compound  symmetry  method  result
moganite (SiO2)  C2/c  r2SCAN meta-GGA  phonon thermal conductivity κph in the direction where it is highest, from the Boltzmann equation with r2SCAN at 300 K 7.57 W/m·K
Ca₂Rh₃P  R3̄m  r2SCAN meta-GGA  formation energy -0.8 eV/atom